Within r2SCAN meta-GGA, H-decorated P_Si near the interface of SiO2 on Si(001), interface model 3 (3.4 Å into the Si from interface 1) (remark: one site in one model; a metastable level in HSE06; the same calculation in HSE06 missed its lab check) is found to have a trap energy ET − EV for the +2/+1 transition, referenced to the Si valence band of 0.18 eV.